DFT results

HSE06 ΔSCF on r2SCAN+rVV10 geometries gives a surface Hf atom (bonded to 6 O, and to I of the adsorbate; 1.4 Å below the adsorbate-free surface's top heavy atom; one of 4 alike) beside intact adsorbed HfI4 on bare monoclinic-phase HfO2 (-111) substrate (coverage = 0.76/nm2) (remark: its lab check passed, but had no case like this; less sure for a transition metal in a compound) a core-level Hf 4f7/2 binding-energy shift (relative to the substrate's own line) of -0.14 eV.